1. TiO2(001) (anatase, hydroxylated, terminal OH at 4.7 nm⁻²), surface Ti atom (bonded to 6 O; 1.5 Å below the adsorbate-free surface's top heavy atom; Ti-O 1.81 to 2.16 Å) beside intact adsorbed ZrCl4, θ = 0.78 nm⁻²: PBEsol ΔSCF on r²SCAN+rVV10 geometries (remark: its lab check passed, but had no case like this; the real surface's full reconstruction is left out; less sure, as electrons probably drifted into a level that the hole pulls down; less sure for a transition metal in a compound) Ti 2p3/2 BE shift from the substrate signal -0.26 eV